[DFT (r2SCAN)] Sc-site Mn at the commensurate Al3Sc(111)/TaN(0001) heterointerface, with TaN in the WC structure type and Ta-terminated, one solute atom per 0.87 nm², with TaN strained -1.6% and -1.6% to fit a 1:4 surface-cell match at 0° rotation (remark: not checked against measurements; an idealized interface, with no sites tried inside the TaN; the host has moments that may be an artifact; the conductor would break within itself first): free-surface segregation energy from a substitutional site in bulk Al3Sc (negative if bound) (solute on the TaN fracture surface) = 0.79 eV